Relaxed structures from a DFT study of N on O's site near the interface of amorphous SiO2 on amorphous InGaZnO4

They can include metastable forms and reference structures, such as a clean host or a free molecule. Learned potentials proposed many of the starting structures, and made any amorphous part.

A periodic cell (Ga20In20NO149Si35Zn20, charge +4, net moment 1 μB), relaxed in r2SCAN:
245
Lattice="11 0 0 0 11 0 0 0 26.3236" pbc="T T T"
Si 9.405 10.028 0.091
O 7.741 10.046 0.232
O 6.788 1.862 0.347
Zn 8.828 2.015 0.324
O 4.647 10.261 0.346
O 10 0.492 0.522
Zn 0.58 5.737 0.464
O 4.696 3.66 0.595
O 1.681 7.396 0.551
Ga 6.282 0.136 0.716
O 1.974 2.41 0.655
O 1.91 10.285 0.7
In 5.519 5.782 0.964
O 9.675 5.829 1.083
O 6.821 7.418 1.134
O 10.096 8.95 1.092
In 0.872 0.863 1.568
Zn 3.04 3.721 1.812
Ga 0.986 8.681 1.846
In 8.797 7.473 1.914
O 9.304 2.93 1.968
O 1.188 4.736 2.132
Zn 4.534 9.608 2.542
O 6.144 10.981 2.514
O 4.317 5.515 2.619
Ga 10.749 3.713 2.72
O 2.646 8.621 2.825
Zn 7.985 2.313 3.145
O 10.94 7.499 3.059
O 0.604 10.361 3.064
O 3.532 0.127 3.299
O 0.668 2.152 3.358
O 6.276 2.938 3.476
O 3.572 2.976 3.543
Zn 3.674 7.131 3.623
O 8.209 8.552 3.633
Ga 5.393 4.528 3.784
O 6.955 5.641 3.842
Zn 0.864 5.949 3.783
Zn 7.37 10.253 3.836
In 5.051 1.328 3.996
O 5.161 8.367 4.048
Ga 2.222 10.103 4.059
O 8.57 0.818 4.222
O 10.303 4.541 4.338
Ga 2.225 2.372 4.593
In 10.639 0.662 4.661
Zn 6.795 7.438 4.719
In 9.967 8.231 4.787
O 2.404 6.315 4.868
In 8.39 4.949 5.151
O 1.801 0.719 5.33
O 6.168 10.938 5.296
O 4.803 4.9 5.5
O 2.707 9.163 5.604
O 10.842 9.848 5.67
O 1.75 3.668 5.839
O 8.608 6.955 5.826
Zn 4.947 9.319 5.808
O 4.632 2.106 5.991
O 0.19 7.094 6.126
O 7.346 3.287 6.25
Zn 10.862 3.603 6.223
Ga 3.034 5.008 6.155
In 7.774 1.079 6.346
O 9.971 1.816 6.348
Ga 1.923 7.658 6.391
Ga 5.464 3.653 6.728
O 6.11 7.905 6.736
O 9.464 4.739 7.083
O 8.334 10.075 7.052
In 2.111 10.574 7.185
O 3.107 6.502 7.326
Ga 4.671 0.922 7.398
Ga 9.945 6.564 7.409
Zn 10.143 10.135 7.433
O 4.319 10.121 7.542
O 3.784 4.001 7.772
Ga 7.425 8.653 7.794
Zn 5.118 6.643 7.855
O 6.36 1.258 8.002
Ga 8.018 3.94 8.048
O 6.287 4.827 8.056
O 1.624 8.676 8.109
O 2.998 1.238 8.202
Zn 10.418 1.747 8.35
O 0.428 0.107 8.364
O 8.643 7.397 8.543
Ga 2.495 2.955 8.574
O 0.659 3.285 8.637
O 0.312 6.167 8.698
O 8.656 2.374 8.82
In 2.263 6.944 9.313
O 4.409 7.612 9.456
O 6.89 9.325 9.452
Ga 10.851 4.665 9.627
Zn 5.015 4.312 9.714
In 4.686 9.581 9.682
Ga 6.533 1.217 9.848
O 8.926 4.814 9.777
Zn 0.947 9.645 9.851
Ga 8.125 6.492 10.171
O 3.198 2.983 10.303
O 6.332 3.023 10.269
O 5.018 0.431 10.414
O 3.564 5.549 10.391
O 6.45 6.093 10.719
In 8.497 9.623 10.748
O 2.702 10.104 10.698
O 10.367 10.435 10.676
In 8.249 3.046 10.914
O 1.346 7.947 10.981
O 7.845 0.8 11.133
In 3.149 1.093 11.087
O 0.653 4.985 11.238
Ga 4.814 6.721 11.283
O 9.156 7.388 11.392
Zn 2.581 4.328 11.528
O 10.051 2.666 11.604
Ga 10.58 0.902 11.789
O 1.297 1.479 12.059
O 4.644 8.527 12.062
In 0.165 6.83 12.292
In 2.537 8.957 12.545
N 5.162 3.87 12.553
O 7.699 9.344 12.594
Zn 0.204 3.818 12.836
O 6.244 3.747 12.959
O 4.405 5.929 12.961
O 3.599 0.901 13.129
Zn 7.811 0.407 13.181
Ga 6.009 8.965 13.214
O 9.839 0.035 13.307
Zn 8.541 7.703 13.328
O 2.236 4.422 13.409
O 2.088 7.086 13.489
O 10.193 5.408 13.581
O 10.362 8.345 13.604
O 5.998 10.755 13.675
O 1.242 10.161 13.83
Si 3.047 5.784 13.865
In 1.716 1.307 14.133
Si 10.654 9.839 14.116
O 10.923 2.506 14.243
O 6.679 7.537 14.181
Si 4.684 0.497 14.258
O 8.13 2.017 14.368
O 5.102 1.792 15.046
O 3.887 10.202 14.952
Si 9.556 2.45 15.092
Si 9.81 5.409 15.162
O 6.451 5.093 15.322
O 8.668 6.56 15.341
In 6.556 3.115 15.376
O 3.47 5.735 15.435
Si 7.013 6.563 15.468
O 9.149 3.966 15.573
O 10.171 9.985 15.659
O 2.318 1.766 15.97
O 0.104 5.653 16.074
O 9.84 1.512 16.362
Si 3.989 9.894 16.561
O 6.594 7.289 16.837
O 7.929 10.847 16.845
Si 9.543 10.974 16.777
O 4.584 3.804 16.917
Si 3.648 5.165 16.936
O 4.179 8.354 16.901
O 5.382 10.609 16.921
O 2.718 10.519 17.312
Si 2.476 1.136 17.425
O 6.379 1.972 17.472
O 2.172 4.849 17.538
Si 6.612 0.317 17.633
Si 0.656 5.446 17.583
Si 5.282 7.519 17.764
O 4.487 6.121 17.956
Si 4.986 2.718 18.054
O 3.789 1.688 18.23
O 10.195 10.718 18.217
O 0.678 6.914 18.266
O 1.215 1.431 18.357
O 10.646 4.466 18.391
Si 10.951 0.826 19.138
O 5.842 8.279 19.094
O 6.591 10.882 19.183
O 9.941 2.068 19.402
O 5.442 3.394 19.425
Si 10.361 3.595 19.73
Si 1.167 7.374 19.726
O 2.667 7.999 19.663
Si 5.886 9.657 19.996
O 4.327 9.941 20.32
O 0.197 8.496 20.374
O 0.433 0.136 20.497
O 3.191 4.284 20.46
O 0.724 3.524 20.599
O 9.157 4.238 20.63
Si 4.757 4.045 20.726
O 1.206 6.079 20.693
Si 3.349 8.795 20.905
O 5.44 5.491 20.994
Si 1.76 4.629 21.112
Si 0.653 9.762 21.292
O 6.614 9.573 21.433
O 2.193 9.539 21.741
O 4.116 7.706 21.842
O 4.955 3.07 21.997
Si 8.834 3.999 22.192
Si 5.061 6.463 22.226
O 7.549 3.061 22.443
O 1.901 4.638 22.725
O 10.825 9.863 22.653
O 6.066 0.856 22.762
O 6.449 7.037 22.794
O 8.928 8.069 22.828
Si 6.124 2.451 22.921
O 10.185 3.423 22.877
Si 6.723 10.381 22.852
O 8.562 5.411 22.992
O 8.316 10.629 23.089
Si 7.959 6.883 23.291
O 4.361 5.517 23.367
Si 9.45 9.521 23.355
Si 2.925 4.978 23.909
O 6.074 9.59 24.099
Si 10.606 3.377 24.432
O 5.814 2.868 24.473
O 0.745 2.247 24.676
O 2.994 3.603 24.8
O 2.391 6.236 24.799
O 7.868 6.938 24.928
O 9.756 9.515 24.943
O 10.941 4.828 25.127
O 2.945 8.993 25.088
O 3.001 0.829 25.16
O 9.155 3.089 25.163
Si 2.228 2.276 25.353
In 6.35 8.348 25.64
In 8.798 5.174 25.669
Si 2.868 7.484 25.719
Si 3.128 10.383 25.933
Si 5.975 3.182 26.04
O 4.441 7.206 26.153
O 6.918 4.51 26.293

A periodic cell (Ga20In20NO149Si35Zn20, charge +5), relaxed in r2SCAN:
245
Lattice="11 0 0 0 11 0 0 0 26.3236" pbc="T T T"
Si 9.408 10.029 0.077
O 7.744 10.041 0.227
Zn 8.826 2.012 0.309
O 6.789 1.864 0.355
Zn 0.59 5.741 0.436
O 4.628 10.272 0.37
O 9.996 0.493 0.512
O 1.692 7.396 0.549
O 4.699 3.667 0.606
Ga 6.284 0.133 0.699
O 1.965 2.409 0.652
O 1.892 10.284 0.698
In 5.522 5.785 0.96
O 9.69 5.822 1.093
O 6.832 7.416 1.129
O 10.104 8.954 1.081
In 0.856 0.872 1.561
Zn 3.038 3.72 1.792
Ga 0.991 8.695 1.816
In 8.807 7.479 1.9
O 9.319 2.926 1.955
O 1.201 4.747 2.118
O 6.148 0.005 2.504
Zn 4.519 9.638 2.498
O 4.325 5.54 2.621
Ga 10.754 3.731 2.697
O 2.643 8.642 2.813
O 10.953 7.515 3.047
Zn 7.986 2.333 3.124
O 0.593 10.379 3.069
O 3.525 0.154 3.289
O 0.673 2.174 3.359
O 3.577 3.01 3.538
O 6.285 2.967 3.485
Zn 3.681 7.157 3.595
O 8.222 8.575 3.623
Zn 0.895 5.97 3.738
Ga 5.387 4.549 3.786
O 6.951 5.665 3.842
Zn 7.377 10.279 3.816
In 5.054 1.352 3.961
O 5.164 8.402 4.016
Ga 2.22 10.118 4.038
O 8.568 0.843 4.222
O 10.314 4.554 4.326
Ga 2.233 2.383 4.578
In 10.635 0.681 4.651
Zn 6.801 7.47 4.673
In 9.99 8.256 4.766
O 2.42 6.326 4.856
In 8.404 4.982 5.125
O 1.799 0.736 5.323
O 6.166 10.978 5.288
O 4.813 4.924 5.519
O 2.7 9.179 5.589
O 10.828 9.874 5.689
O 8.632 6.981 5.819
Zn 4.955 9.349 5.756
O 1.768 3.66 5.862
O 4.61 2.143 5.959
Ga 3.034 5.011 6.134
O 0.213 7.117 6.113
O 7.359 3.311 6.233
Zn 10.861 3.615 6.168
In 7.76 1.11 6.335
O 9.971 1.837 6.348
Ga 1.945 7.665 6.37
Ga 5.479 3.654 6.721
O 6.115 7.923 6.7
O 9.484 4.76 7.068
O 8.301 10.132 7.082
In 2.075 10.59 7.153
O 3.104 6.488 7.324
Ga 4.651 0.963 7.353
Ga 9.966 6.589 7.377
Zn 10.113 10.167 7.439
O 4.319 10.158 7.477
O 3.807 4.001 7.813
Zn 5.128 6.627 7.764
Ga 7.425 8.664 7.766
O 6.307 1.362 8.018
Ga 8.038 3.961 8.012
O 6.295 4.818 8.063
O 1.654 8.69 8.11
O 2.991 1.233 8.208
Zn 10.407 1.765 8.336
O 0.418 0.116 8.373
O 8.69 7.452 8.518
Ga 2.489 2.95 8.566
O 0.662 3.279 8.656
O 0.321 6.181 8.698
O 8.63 2.391 8.812
In 2.256 6.96 9.299
O 4.397 7.654 9.37
O 6.851 9.307 9.426
In 4.655 9.643 9.55
Ga 10.856 4.67 9.606
Zn 4.981 4.278 9.665
O 8.941 4.82 9.76
Zn 0.942 9.65 9.841
Ga 6.478 1.274 9.87
Ga 8.197 6.526 10.123
O 3.203 2.999 10.311
O 5.006 0.419 10.434
O 6.274 3.051 10.421
O 3.611 5.598 10.487
O 6.505 6.185 10.621
In 8.444 9.675 10.716
O 2.72 10.084 10.678
O 10.348 10.413 10.672
In 8.246 3.053 10.889
O 1.365 7.939 10.995
O 7.812 0.798 11.125
In 3.137 1.088 11.084
Ga 4.895 6.848 11.063
O 0.647 4.964 11.237
O 9.206 7.356 11.389
Zn 2.531 4.333 11.506
O 10.032 2.637 11.594
Ga 10.568 0.874 11.792
O 1.289 1.458 12.053
O 4.631 8.384 12.146
In 0.16 6.816 12.272
In 2.546 8.956 12.539
O 7.686 9.28 12.561
Zn 0.15 3.777 12.823
O 6.188 4.409 12.756
O 3.583 0.799 13.118
O 4.466 5.697 13.084
Zn 7.785 0.398 13.184
Ga 6.03 8.887 13.243
Zn 8.556 7.66 13.295
O 9.81 10.994 13.298
O 2.225 4.33 13.422
N 5.203 4.486 13.378
O 2.177 7.005 13.446
O 10.225 5.394 13.596
O 10.371 8.3 13.619
O 6.003 10.678 13.688
O 1.227 10.128 13.813
Si 2.949 5.677 13.973
In 1.712 1.271 14.132
Si 10.638 9.807 14.113
O 10.908 2.452 14.226
O 6.715 7.431 14.18
Si 4.683 0.435 14.251
O 8.104 2.031 14.361
O 5.117 1.76 14.979
O 3.888 10.141 14.956
Si 9.546 2.427 15.089
Si 9.858 5.384 15.185
O 6.518 5.047 15.448
O 8.723 6.536 15.401
In 6.543 3.057 15.468
O 3.436 5.676 15.501
Si 7.078 6.531 15.527
O 9.192 3.945 15.582
O 10.163 9.958 15.656
O 2.363 1.731 15.952
O 0.175 5.608 16.073
O 9.811 1.479 16.352
Si 3.979 9.851 16.571
O 7.912 10.811 16.838
Si 9.528 10.942 16.778
O 6.614 7.305 16.85
O 4.181 8.314 16.925
O 5.365 10.586 16.922
O 4.573 3.755 16.951
Si 3.653 5.121 17.016
O 2.701 10.48 17.303
Si 2.471 1.1 17.416
O 6.361 1.935 17.485
Si 6.603 0.273 17.643
O 2.182 4.825 17.619
Si 0.662 5.423 17.613
Si 5.301 7.5 17.789
O 4.532 6.086 17.979
Si 4.969 2.67 18.099
O 10.177 10.695 18.218
O 1.187 1.416 18.302
O 3.773 1.638 18.25
O 0.666 6.9 18.27
O 10.632 4.446 18.39
Si 10.948 0.808 19.124
O 5.851 8.256 19.119
O 6.585 10.854 19.192
O 9.939 2.046 19.401
O 5.431 3.356 19.457
Si 10.356 3.573 19.734
Si 1.151 7.362 19.736
O 2.657 7.975 19.669
Si 5.878 9.637 20.019
O 4.315 9.919 20.317
O 0.185 8.489 20.376
O 0.472 0.124 20.468
O 3.191 4.294 20.466
O 0.726 3.507 20.592
O 9.147 4.216 20.622
O 1.182 6.064 20.698
Si 4.751 4.037 20.751
Si 3.34 8.773 20.911
O 5.455 5.475 21.008
Si 1.752 4.619 21.117
Si 0.652 9.757 21.286
O 6.598 9.566 21.457
O 4.119 7.689 21.842
O 2.185 9.513 21.751
O 4.932 3.065 22.023
Si 8.823 3.991 22.187
Si 5.066 6.452 22.236
O 7.533 3.062 22.445
O 10.807 9.889 22.633
O 1.896 4.626 22.729
O 6.051 0.856 22.77
O 6.445 7.037 22.819
O 8.924 8.075 22.817
Si 6.113 2.45 22.934
O 10.177 3.415 22.869
Si 6.708 10.384 22.87
O 8.563 5.411 22.972
O 8.3 10.63 23.105
Si 7.968 6.88 23.285
Si 9.443 9.527 23.346
O 4.36 5.508 23.373
Si 2.923 4.971 23.91
O 6.053 9.607 24.125
Si 10.602 3.376 24.422
O 5.809 2.866 24.485
O 0.739 2.245 24.671
O 2.992 3.601 24.808
O 2.39 6.233 24.799
O 7.894 6.935 24.925
O 9.763 9.512 24.933
O 10.939 4.828 25.117
O 2.946 8.995 25.088
O 2.993 0.826 25.161
O 9.15 3.093 25.156
Si 2.22 2.274 25.349
In 6.367 8.329 25.626
In 8.804 5.171 25.677
Si 2.876 7.483 25.712
Si 3.118 10.384 25.934
Si 5.977 3.184 26.048
O 4.449 7.206 26.145
O 6.923 4.51 26.301

A periodic cell (Ga20In20NO149Si35Zn20, charge +3, net moment 2 μB), relaxed in r2SCAN:
245
Lattice="11 0 0 0 11 0 0 0 26.3236" pbc="T T T"
Si 9.399 10.022 0.103
O 7.734 10.043 0.228
O 6.776 1.856 0.326
Zn 8.822 2.013 0.34
O 4.658 10.248 0.308
O 9.994 0.486 0.535
Zn 0.551 5.721 0.513
O 4.682 3.647 0.582
O 1.649 7.389 0.552
Ga 6.271 0.135 0.721
O 1.972 2.417 0.658
O 1.919 10.294 0.701
In 5.494 5.771 0.96
O 9.643 5.831 1.086
O 6.799 7.406 1.142
O 10.073 8.936 1.106
In 0.881 0.86 1.577
Zn 3.016 3.721 1.84
In 8.774 7.46 1.948
Ga 0.953 8.657 1.88
O 9.263 2.933 1.983
O 1.135 4.72 2.176
O 6.131 10.954 2.511
O 4.288 5.482 2.609
Zn 4.545 9.57 2.583
Ga 10.7 3.691 2.779
O 2.619 8.589 2.832
O 0.602 10.345 3.049
O 10.891 7.479 3.088
Zn 7.957 2.293 3.164
O 3.528 0.084 3.302
O 0.639 2.13 3.367
O 6.241 2.908 3.481
O 3.531 2.937 3.55
Zn 3.636 7.096 3.643
O 8.172 8.515 3.667
Ga 5.374 4.508 3.783
Zn 7.354 10.229 3.847
O 6.937 5.594 3.899
Zn 0.78 5.918 3.852
In 5.02 1.304 4.031
O 5.134 8.317 4.061
Ga 2.208 10.076 4.068
O 8.563 0.79 4.214
O 10.228 4.514 4.392
Ga 2.188 2.368 4.624
In 10.631 0.621 4.661
Zn 6.764 7.394 4.765
In 9.911 8.178 4.844
O 2.352 6.303 4.88
O 1.795 0.696 5.331
In 8.312 4.882 5.288
O 6.153 10.911 5.279
O 4.726 4.883 5.468
O 2.701 9.133 5.607
O 10.884 9.789 5.632
O 1.681 3.668 5.848
Zn 4.941 9.316 5.823
O 8.571 6.902 5.879
O 4.586 2.095 6.013
Ga 2.979 5.005 6.176
O 0.153 7.029 6.164
O 9.972 1.767 6.336
O 7.269 3.24 6.336
Zn 10.8 3.575 6.314
In 7.809 1.05 6.356
Ga 1.882 7.647 6.401
Ga 5.405 3.681 6.721
O 6.102 7.928 6.75
O 8.397 9.986 6.97
O 9.368 4.657 7.206
In 2.13 10.551 7.189
O 3.082 6.51 7.337
Ga 4.652 0.919 7.43
Zn 10.198 10.043 7.414
Ga 9.923 6.473 7.464
O 4.283 10.112 7.553
O 3.712 3.991 7.753
Ga 7.452 8.635 7.79
O 6.386 1.071 7.918
Zn 5.104 6.669 7.891
O 6.195 4.94 7.983
O 1.561 8.654 8.1
O 2.978 1.234 8.227
O 0.441 0.07 8.344
Ga 7.859 3.823 8.274
Zn 10.383 1.671 8.382
Ga 2.442 2.943 8.575
O 8.647 7.373 8.57
O 0.605 3.231 8.667
O 8.607 2.158 8.786
O 0.285 6.091 8.753
In 2.24 6.949 9.319
O 6.966 9.382 9.441
O 4.408 7.68 9.473
Ga 6.762 1.254 9.705
Zn 4.963 4.29 9.697
Ga 10.808 4.587 9.712
In 4.761 9.649 9.717
O 6.547 3.157 9.825
O 8.883 4.743 9.881
Zn 0.997 9.712 9.867
Ga 8.146 6.478 10.189
O 5.135 0.571 10.298
O 3.198 3.035 10.279
O 3.584 5.582 10.372
In 8.569 9.62 10.746
O 2.763 10.18 10.688
O 10.396 10.513 10.67
O 6.475 6.138 10.753
O 1.376 8.011 10.979
In 3.268 1.16 11.087
O 7.858 0.901 11.202
In 8.099 3.129 11.252
O 0.699 5.017 11.26
Ga 4.827 6.758 11.277
O 9.192 7.412 11.38
O 10.049 2.758 11.551
Zn 2.662 4.372 11.567
Ga 10.594 0.999 11.769
O 1.339 1.546 12.035
O 4.689 8.623 12.026
N 5.277 3.418 12.211
In 0.209 6.872 12.295
In 2.584 9.023 12.539
O 7.727 9.383 12.571
O 6.455 3.453 12.719
Zn 0.246 3.864 12.842
O 4.388 6.073 12.954
O 3.605 0.783 13.12
Zn 7.835 0.409 13.182
Ga 6.042 8.989 13.2
O 9.874 0.088 13.287
Zn 8.566 7.727 13.308
O 2.271 4.497 13.43
O 2.069 7.169 13.514
O 10.196 5.456 13.575
O 10.368 8.391 13.585
O 6.04 10.752 13.746
O 1.258 10.193 13.822
Si 3.071 5.881 13.861
In 1.724 1.322 14.104
Si 10.67 9.883 14.095
O 10.935 2.541 14.23
O 6.731 7.581 14.167
Si 4.69 0.463 14.278
O 8.168 2.041 14.334
O 5.06 1.789 15.049
In 6.482 3.182 15.026
O 3.898 10.179 14.986
Si 9.571 2.486 15.091
Si 9.824 5.441 15.159
O 6.455 5.133 15.261
O 3.484 5.816 15.441
Si 7.029 6.589 15.447
O 8.684 6.587 15.368
O 9.168 4 15.555
O 10.181 10.021 15.639
O 2.291 1.766 15.955
O 0.122 5.676 16.069
O 9.851 1.542 16.356
Si 3.996 9.898 16.598
Si 9.552 0.002 16.762
O 6.58 7.301 16.816
O 7.944 10.855 16.842
O 4.593 3.83 16.855
Si 3.665 5.187 16.916
O 5.398 10.6 16.942
O 4.163 8.362 16.961
O 2.727 10.544 17.333
Si 2.484 1.164 17.417
O 6.391 1.965 17.469
O 2.188 4.865 17.523
Si 6.627 0.336 17.633
Si 0.674 5.46 17.574
Si 5.291 7.516 17.774
Si 5.02 2.744 17.986
O 4.504 6.115 17.968
O 3.8 1.736 18.19
O 10.217 10.74 18.199
O 0.692 6.926 18.263
O 1.235 1.456 18.371
O 10.664 4.483 18.391
Si 10.962 0.844 19.13
O 5.873 8.264 19.105
O 6.627 10.87 19.181
O 9.948 2.083 19.396
O 5.441 3.439 19.368
Si 10.37 3.609 19.725
Si 1.18 7.382 19.724
O 2.68 8.005 19.666
Si 5.916 9.652 19.99
O 4.354 9.937 20.314
O 0.21 8.504 20.372
O 0.421 0.146 20.496
O 3.194 4.286 20.456
O 0.727 3.53 20.602
O 9.17 4.251 20.634
Si 4.767 4.052 20.687
O 1.214 6.086 20.69
Si 3.364 8.805 20.902
O 5.436 5.501 20.982
Si 1.767 4.635 21.109
Si 0.66 9.773 21.288
O 6.636 9.571 21.432
O 2.206 9.564 21.726
O 4.115 7.711 21.849
O 4.983 3.064 21.95
Si 8.843 4.008 22.197
Si 5.06 6.463 22.22
O 7.564 3.062 22.442
O 1.902 4.646 22.721
O 10.837 9.855 22.656
O 6.08 0.855 22.759
O 6.451 7.035 22.779
O 8.933 8.07 22.842
Si 6.132 2.453 22.903
O 10.191 3.434 22.89
Si 6.738 10.379 22.851
O 8.563 5.417 23
O 8.331 10.631 23.093
Si 7.954 6.889 23.299
O 4.362 5.515 23.362
Si 9.462 9.521 23.366
Si 2.923 4.984 23.907
O 6.088 9.576 24.088
Si 10.602 3.381 24.449
O 5.804 2.873 24.451
O 0.742 2.25 24.684
O 2.989 3.606 24.794
O 2.385 6.243 24.789
O 7.847 6.942 24.933
O 9.768 9.52 24.953
O 10.935 4.829 25.148
O 2.925 8.992 25.088
O 3.001 0.834 25.157
O 9.15 3.085 25.172
Si 2.228 2.281 25.358
In 8.782 5.176 25.674
Si 2.842 7.486 25.727
In 6.327 8.358 25.659
Si 3.127 10.384 25.93
Si 5.961 3.176 26.024
O 4.415 7.207 26.164
O 6.899 4.508 26.277

A periodic cell (Ga20In20NO149Si35Zn20, charge +5), relaxed in HSE06:
245
Lattice="11 0 0 0 11 0 0 0 26.3236" pbc="T T T"
Si 9.385 10.036 0.077
O 7.727 10.05 0.235
O 6.768 1.871 0.344
Zn 8.812 2.027 0.286
Zn 0.569 5.763 0.426
O 4.6 10.313 0.356
O 9.979 0.501 0.489
O 1.691 7.41 0.541
O 1.936 2.392 0.629
O 4.683 3.682 0.584
Ga 6.261 0.14 0.685
O 1.882 10.292 0.688
In 5.495 5.793 0.932
O 9.668 5.864 1.075
O 6.834 7.401 1.083
O 10.087 8.976 1.088
In 0.829 0.864 1.536
Zn 3.028 3.675 1.771
Ga 0.997 8.706 1.815
O 9.303 2.941 1.939
In 8.788 7.508 1.879
O 1.178 4.737 2.099
O 6.138 0.012 2.491
Zn 4.513 9.655 2.509
O 4.362 5.561 2.625
Ga 10.742 3.722 2.693
O 2.648 8.653 2.811
O 10.966 7.522 3.039
Zn 7.978 2.341 3.115
O 0.602 10.389 3.05
O 3.544 0.144 3.348
O 0.651 2.162 3.339
O 3.551 2.981 3.513
O 6.273 2.98 3.469
Zn 3.684 7.168 3.607
O 8.223 8.574 3.611
Zn 0.912 5.965 3.705
Ga 5.417 4.575 3.784
Zn 7.388 10.298 3.794
O 6.973 5.668 3.872
In 5.059 1.37 3.958
O 5.167 8.41 4.029
Ga 2.209 10.12 4.041
O 8.569 0.859 4.213
O 10.3 4.549 4.315
In 10.623 0.683 4.636
Ga 2.213 2.372 4.56
Zn 6.806 7.478 4.675
In 9.991 8.228 4.746
O 2.412 6.332 4.858
In 8.42 4.997 5.14
O 6.187 0.003 5.281
O 1.766 0.737 5.317
O 4.805 4.921 5.507
O 2.663 9.187 5.596
O 10.771 9.873 5.638
Zn 4.982 9.379 5.75
O 1.767 3.668 5.827
O 8.64 6.991 5.826
O 4.624 2.159 5.941
Ga 3.032 5.007 6.128
O 0.204 7.144 6.134
O 7.374 3.31 6.218
Zn 10.862 3.615 6.151
In 7.759 1.117 6.339
O 9.973 1.834 6.336
Ga 1.939 7.666 6.374
Ga 5.488 3.662 6.708
O 6.126 7.943 6.712
O 9.489 4.77 7.061
O 8.288 10.176 7.15
In 2.068 10.599 7.149
Ga 4.638 0.993 7.339
O 3.093 6.485 7.324
Ga 9.964 6.597 7.39
Zn 10.12 10.15 7.401
O 4.311 10.189 7.452
O 3.81 4.002 7.811
Zn 5.108 6.66 7.75
Ga 7.429 8.677 7.783
O 6.281 1.404 8.021
Ga 8.048 3.953 7.997
O 6.311 4.815 8.028
O 1.658 8.701 8.117
O 2.976 1.247 8.168
Zn 10.428 1.768 8.317
O 0.41 0.098 8.362
O 8.699 7.47 8.537
Ga 2.505 2.955 8.587
O 0.674 3.284 8.653
O 0.324 6.184 8.704
O 8.639 2.386 8.799
In 2.242 6.978 9.298
O 4.355 7.701 9.358
O 6.807 9.325 9.417
In 4.617 9.681 9.511
Ga 10.867 4.672 9.603
Zn 5.033 4.348 9.651
O 8.948 4.804 9.731
Ga 6.408 1.342 9.876
Zn 0.918 9.658 9.857
Ga 8.212 6.511 10.128
O 3.185 2.975 10.329
O 4.96 0.442 10.408
O 6.293 3.104 10.424
O 3.626 5.622 10.483
O 6.475 6.218 10.499
In 8.353 9.822 10.683
O 2.702 10.086 10.704
O 10.293 10.434 10.663
In 8.269 3.047 10.858
Ga 4.899 6.896 11.017
O 1.351 7.922 11.009
O 7.734 0.845 11.143
In 3.12 1.085 11.135
O 0.655 4.928 11.237
Zn 2.552 4.348 11.501
O 9.225 7.166 11.461
O 10.006 2.597 11.638
Ga 10.568 0.85 11.833
O 1.282 1.423 12.101
O 4.625 8.356 12.175
In 0.167 6.767 12.288
In 2.533 8.916 12.534
O 7.663 9.219 12.483
Zn 0.166 3.732 12.838
O 6.226 4.515 12.763
O 3.595 0.801 13.148
O 4.488 5.666 13.123
Zn 7.786 0.419 13.232
Ga 6.041 8.862 13.248
Zn 8.559 7.636 13.267
O 9.789 10.947 13.309
O 2.25 4.313 13.421
N 5.225 4.539 13.371
O 2.2 6.976 13.446
O 10.295 5.348 13.636
O 10.375 8.273 13.622
O 6.021 10.655 13.687
O 1.221 10.097 13.815
Si 2.954 5.65 13.993
Si 10.634 9.77 14.125
In 1.72 1.219 14.172
O 10.923 2.4 14.248
O 6.748 7.44 14.22
Si 4.709 0.426 14.261
O 8.127 2.03 14.414
O 5.165 1.749 14.971
O 3.914 10.139 14.967
Si 9.577 2.41 15.129
Si 9.902 5.364 15.209
O 8.761 6.509 15.402
In 6.556 3.067 15.469
O 6.554 5.044 15.491
O 3.433 5.661 15.519
O 9.248 3.928 15.623
Si 7.126 6.522 15.551
O 10.17 9.935 15.668
O 2.37 1.679 15.982
O 0.207 5.619 16.1
O 9.847 1.451 16.378
Si 4.026 9.84 16.575
Si 9.55 10.918 16.797
O 6.682 7.288 16.885
O 4.256 8.305 16.908
O 5.4 10.595 16.913
O 7.936 10.812 16.866
O 4.566 3.75 16.971
Si 3.667 5.127 17.037
O 2.749 10.442 17.324
Si 2.5 1.055 17.444
O 6.373 1.94 17.493
Si 0.675 5.438 17.639
Si 6.623 0.282 17.653
O 2.202 4.864 17.659
Si 5.356 7.492 17.794
O 4.568 6.089 17.977
Si 4.978 2.663 18.107
O 10.202 10.661 18.232
O 3.801 1.615 18.259
O 0.641 6.91 18.298
O 1.229 1.35 18.351
O 10.655 4.438 18.394
Si 10.959 0.777 19.143
O 5.88 8.258 19.126
O 6.587 10.858 19.197
O 9.961 2.029 19.375
O 5.426 3.349 19.466
Si 10.361 3.554 19.721
O 2.639 7.985 19.677
Si 1.142 7.362 19.758
Si 5.888 9.638 20.021
O 4.324 9.906 20.311
O 0.182 8.477 20.422
O 0.427 0.111 20.514
O 3.178 4.262 20.483
O 0.714 3.5 20.603
O 9.131 4.178 20.585
O 1.191 6.053 20.698
Si 4.739 4.021 20.757
Si 3.338 8.778 20.908
O 5.428 5.465 21.006
Si 1.743 4.607 21.122
Si 0.653 9.748 21.321
O 6.602 9.579 21.457
O 4.104 7.685 21.835
O 2.197 9.532 21.752
O 4.93 3.051 22.025
Si 8.808 3.991 22.151
Si 5.046 6.448 22.227
O 7.526 3.063 22.435
O 1.877 4.632 22.733
O 10.833 9.856 22.685
O 6.063 0.858 22.791
O 6.424 7.037 22.8
O 8.902 8.084 22.802
Si 6.115 2.451 22.934
O 10.156 3.434 22.854
O 8.546 5.428 22.882
Si 6.729 10.392 22.867
O 8.322 10.639 23.081
Si 7.954 6.875 23.241
Si 9.44 9.518 23.349
O 4.338 5.51 23.365
Si 2.906 4.976 23.908
O 6.094 9.609 24.125
Si 10.576 3.407 24.404
O 5.811 2.881 24.479
O 0.707 2.273 24.656
O 2.967 3.604 24.802
O 2.385 6.237 24.801
O 7.879 6.902 24.88
O 9.717 9.491 24.941
O 2.949 0.828 25.131
O 9.131 3.125 25.144
O 10.906 4.854 25.102
O 2.937 9.005 25.08
Si 2.187 2.276 25.325
In 6.385 8.309 25.592
In 8.784 5.182 25.687
Si 2.87 7.496 25.703
Si 3.099 10.397 25.919
Si 5.965 3.194 26.042
O 4.444 7.219 26.127
O 6.906 4.517 26.308
